First-principles data

Q: What does PBE0-D3(BJ)//ωB97X-D3(BJ) give for the gas-phase dissociative ionization e⁻ + MnCp → Mn + Cp⁺ + 2 e⁻ (remark: not checked against measurements)?
A: The thermochemical threshold energy at 0 K is 10.84 eV.

Q: What does B2GP-PLYP-D3(BJ)//ωB97X-D3(BJ) give for the gas-phase ion-pair formation e⁻ + OsO2F → OsOF⁺ + O⁻ + e⁻ (remark: not checked against measurements; a ground state's spin is unsure)?
A: The thermochemical threshold energy at 0 K is 14.40 eV.

Q: What does CCSD(T)//ωB97X-D3(BJ) give for the gas-phase dissociative ionization e⁻ + Ga(SH) → Ga⁺ + SH + 2 e⁻ (remark: not checked against measurements)?
A: The thermochemical threshold energy at 0 K is 9.51 eV.

Q: What does r2SCAN-D4//ωB97X-D3(BJ) give for the gas-phase dissociative ionization e⁻ + SnF(OH)3 → Sn(OH)3⁺ + F + 2 e⁻ (remark: not checked against measurements)?
A: The thermochemical threshold energy at 0 K is 12.86 eV.

Q: What does PBE0-D3(BJ)//ωB97X-D3(BJ) give for the ionizing collision of an electron with a free SiF$_4$ molecule producing SiF$_3$ + F⁺ + 2e (remark: not checked against measurements)?
A: The thermochemical threshold energy at 0 K is 24.17 eV.

Task: estimate the CCSD(T)//ωB97X-D3(BJ) result for the gas-phase dissociative electron attachment e⁻ + ZnMe(NCO) → Zn(NCO)⁻ + CH3 (remark: not checked against measurements).
Answer: thermochemical threshold energy at 0 K 1.13 eV

Task: estimate the ωB97M-V//ωB97X-D3(BJ) result for the gas-phase dissociative electron attachment e⁻ + W(CO)5(PH3) → W(CO)4(PH3)⁻ + CO (remark: not checked against measurements).
Answer: thermochemical threshold energy at 0 K 0.22 eV

Task: estimate the r2SCAN-D4//ωB97X-D3(BJ) result for the gas-phase dissociative electron attachment e⁻ + GeMe3(OCH2CF3) → GeMe3⁻ + OCH2CF3 (remark: not checked against measurements).
Answer: thermochemical threshold energy at 0 K 2.80 eV

Task: estimate the r2SCAN-D4//ωB97X-D3(BJ) result for the gas-phase dissociative ionization e⁻ + AsCl2Br → AsCl2⁺ + Br + 2 e⁻ (remark: not checked against measurements).
Answer: thermochemical threshold energy at 0 K 11.30 eV

Q: What does CCSD(T)//ωB97X-D3(BJ) give for the gas-phase dissociative electron attachment e⁻ + Si(vinyl) → Si + C2H3⁻ (remark: not checked against measurements)?
A: The thermochemical threshold energy at 0 K is 2.74 eV.

Q: What does PBE0-D3(BJ)//ωB97X-D3(BJ) give for the gas-phase dissociative ionization e⁻ + BMe3(NMe3) → BMe3⁺ + NMe3 + 2 e⁻ (remark: not checked against measurements)?
A: The thermochemical threshold energy at 0 K is 10.22 eV.

Task: estimate the r2SCAN-D4//ωB97X-D3(BJ) result for the gas-phase dissociative electron attachment e⁻ + BMe2(SiCl3) → BMe(SiCl3)⁻ + CH3 (remark: not checked against measurements).
Answer: thermochemical threshold energy at 0 K 2.33 eV

Task: estimate the r2SCAN-D4//ωB97X-D3(BJ) result for the gas-phase dissociative electron attachment e⁻ + CrOBr2 → CrOBr + Br⁻ (remark: not checked against measurements).
Answer: thermochemical threshold energy at 0 K -0.06 eV

Task: estimate the CCSD(T)//ωB97X-D3(BJ) result for the gas-phase ion-pair formation e⁻ + BH2(vinyl) → BH2⁺ + C2H3⁻ + e⁻ (remark: not checked against measurements).
Answer: thermochemical threshold energy at 0 K 12.53 eV

Task: estimate the CCSD(T)//ωB97X-D3(BJ) result for the formation of the CaH⁺/H⁻ ion pair in electron collisions with free CaH$_2$ molecules (remark: not checked against measurements).
Answer: thermochemical threshold energy at 0 K 7.54 eV

Task: estimate the CCSD(T)//ωB97X-D3(BJ) result for dissociative ionization of gaseous AsI by electron impact to form As⁺ + I + 2 e⁻ (remark: not checked against measurements; an atom's spin-orbit lowering may be too small).
Answer: thermochemical threshold energy at 0 K 11.71 eV

Q: What does ωB97M-V//ωB97X-D3(BJ) give for the gas-phase dissociative electron attachment e⁻ + YCl2(SMe) → YCl(SMe)⁻ + Cl (remark: not checked against measurements)?
A: The thermochemical threshold energy at 0 K is 4.07 eV.

Task: estimate the B2GP-PLYP-D3(BJ)//ωB97X-D3(BJ) result for the gas-phase dissociative ionization e⁻ + YCl2(OEt) → YCl2⁺ + OEt + 2 e⁻ (remark: not checked against measurements; a structure keeps a stray imaginary mode).
Answer: thermochemical threshold energy at 0 K 11.68 eV

Q: What does PBE0-D3(BJ)//ωB97X-D3(BJ) give for the gas-phase ion-pair formation e⁻ + WF5(SMe) → WF5⁻ + SMe⁺ + e⁻ (remark: not checked against measurements)?
A: The thermochemical threshold energy at 0 K is 9.21 eV.